Calculated properties

AlxGa1−xN (x = 0.3125)/AlxGa1−xN (x = 0.4375) heterostructure grown on GaN(0001); HSE06+SOC; electron barrier from the first layer into the second: 0.167 eV; theoretical first layer's gap: 3.80 eV; theoretical second layer's gap: 4.00 eV
AlSb/GaSb heterostructure grown on In0.3125Ga0.6875Sb(110); HSE06+SOC; electron barrier from the first layer into the second: -0.776 eV; hole barrier from the first layer into the second: -0.497 eV; theoretical first layer's gap: 1.49 eV; theoretical second layer's gap: 0.215 eV; vs expt.: the interface of GaSb with AlSb: conduction band offset 0.487 eV (AlSb's edge is the higher, 300 K), valence band offset 0.4 eV (in size)